Calculated properties

Formula  Symmetry  Case  Method  Remark  net magnetic moment of the simulation cell (spin only) [Bohr magnetons]  Largest on-site spin moment [Bohr magnetons]
O4ScTa  No. 65  tungsten atom occupying a tantalum lattice site (W_Ta), under -3% of biaxial strain in the (100) plane ({110} on the underlying tetragonal axes), 1 in 4  rSCAN  doubtful  1  0.754
rhombohedral Al4C3  -  silicon atom occupying an aluminum lattice site (Si_Al) (site 1 of 2), 1 in 16  r²SCAN  doubtful  0.125  0.002
O3SiZn  No. 155  aluminum atom occupying a silicon lattice site (Al_Si), 1 in 8  GGA-PBEsol  doubtful  0.195  0.015
calcite-type BFeO3  -  neutral interstitial oxygen (O_i), 40-atom cell  PW91+U  -  0.000  4.247